{"formula": "HfSiO4", "sg": "I41/amd", "case": "Y on Hf's site next to a vacancy of O, charge +1, atom: Y with 7 O at 2.15 to 2.37 Å, part of the defect", "xc": "r2SCAN ΔSCF", "remark": "such values missed their lab check, which had only other elements", "Y 3d BE shift referenced to the yttrium-on-hafnium defect with charge -1 [eV]": 1.04, "initial-state contribution to the Y 3d core-level shift relative to substitutional Y on the Hf site in charge state -1 [eV]": 1.08, "Y 3d XPS shift due to final-state effects (referenced to yttrium substituting for hafnium in the -1 charge state) [eV]": -0.04}
{"formula": "C-type Y2O3", "case": "V_O–Hf_Y, charge +1, on the Y site with 6 O at 2.25 to 2.33 Å, atom: Y with 5 O at 2.22 to 2.32 Å, 2.3 Å from the defect", "xc": "HSE06 ΔSCF on r2SCAN geometries", "remark": "such values missed their lab check, which had only other elements", "Y 3d XPS chemical shift vs. the equivalent site in the defect-free crystal [eV]": -0.03, "Y 3d core-level shift with respect to the site-averaged pristine bulk value [eV]": -0.06}
{"formula": "monoclinic ZrO2", "case": "V_O–Y_Zr, charge -1, on the O site with 3 Zr at 2.05 to 2.16 Å, atom: Y with 6 O at 2.16 to 2.38 Å, part of the defect", "xc": "PBEsol ΔSCF on r2SCAN geometries", "remark": "such values missed their lab check, which had only other elements", "Y 3d BE shift referenced to the yttrium-on-zirconium defect with charge -1 [eV]": -0.19}
{"formula": "α-Al2O3", "sg": "R-3c", "case": "O_i–Y_Al, charge 0, atom: Y with 7 O at 2.08 to 2.36 Å, part of the defect", "xc": "HSE06 ΔSCF on r2SCAN geometries", "remark": "such values missed their lab check, which had only other elements", "Y 3d BE shift referenced to the yttrium-on-aluminum defect with charge 0 [eV]": -0.14}
{"formula": "CaF2", "sg": "Fm-3m", "case": "Y_Ca–O_F, charge 0, atom: Y with 1 O at 2.09 Å and 7 F at 2.31 to 2.46 Å, part of the defect", "xc": "r2SCAN ΔSCF", "remark": "such values missed their lab check, which had only other elements", "Y 3d BE shift referenced to the yttrium-on-calcium defect with charge +1 [eV]": -1.68, "initial-state contribution to the Y 3d core-level shift relative to substitutional Y on the Ca site in charge state +1 [eV]": -1.41, "Y 3d XPS shift due to final-state effects (referenced to yttrium substituting for calcium in the +1 charge state) [eV]": -0.27}